DFT results

Task: estimate the RPBE result for a (0001) slab of Fe7W6 μ phase.
Answer: adsorption energy of intact H2O (RPBE) -0.66 eV

Q: What does r²SCAN give for SnRuSc [I4/mmm]?
A: The magnetization M is 0.0 μB per atom.

Task: estimate the RPA, on RPBE's structures result for a (0001) slab of PtTe [R-3m].
Answer: RPA adsorption energy of H 0.45 eV

Task: estimate the r²SCAN result for Cu8Hg3Ge4RuTe8S8 [Imm2].
Answer: magnetization M 0.0 μB per atom

Q: What does revTPSS give for Zn4Nd3Si4 [Immm]?
A: The crystal density is 6.43 g/cm3 and the N(EF) is 0.27 per eV per atom.

Q: What does r²SCAN give for Na4GaTiSi2O8(PO4) [Cc]?
A: The mean atomic volume is 12 Å³ per atom.

Q: What does r²SCAN+rVV10 give for a (102) slab of ScSbTe3 [Pnma] (remark: may be polar)?
A: The specific surface energy is 0.3 J m-2.

Task: estimate the HSE result for Y7LaO12 [C2/c].
Answer: calculated minimum direct band gap 5.64 eV, crystal density 5.20 g/cm3 and signed distance to the hull of all other phases (positive above) 13 meV/atom

Task: estimate the r²SCAN result for TiRb2TeO6 [Fm-3m].
Answer: mean atomic volume 12 Å³ per atom

Task: estimate the r²SCAN result for the dilute limit of Ag doping in NbSi [Cmcm].
Answer: enthalpy of dissolution per Ag atom 1.48 eV, heat of solution of silver at its solubility limit 1.48 eV and relaxation volume of the Ag solute 6.4 Å³

Q: What does r²SCAN give for a (110) slab of RuNb5 [Cmmm]?
A: The specific surface energy is 2.6 J m-2.

Q: What does r²SCAN give for Mo6Gd3SbO24 [P1]?
A: The mean atomic volume is 14 Å³ per atom.

Q: What does r²SCAN give for InCuSr2O3S [P4/nmm]?
A: The crystal density is 5.55 g/cm3, the signed distance to the hull of all other phases (positive above) is 68 meV/atom and the E_coh is 4.72 eV/atom.

Q: What does r²SCAN give for Ag2IrO4 [C2/m]?
A: The elongation of the equilibrium crystal shape is 1.01, the flatness of the Wulff polyhedron is 1.73, the dominant facet family's share of the equilibrium crystal shape (ECS) area is 38 %, the mean surface energy of the equilibrium morphology is 0.706 J m-2, the 5 nm particle formation energy is -0.424 eV/atom and the degree of sphericity of the equilibrium crystal habit is 0.87.

Q: What does r²SCAN+rVV10 give for BaSe2S [P-421m]?
A: The elastic shear modulus is 22 GPa and the elastic modulus is 54 GPa.

Task: estimate the RPBE result for a (110) slab of B2 AlCo [Pm-3m].
Answer: E_ads(O) from RPBE -0.39 eV, E_ads(N) from RPBE 0.05 eV and RPBE adsorption energy difference E_ads(N) − E_ads(O) 0.445 eV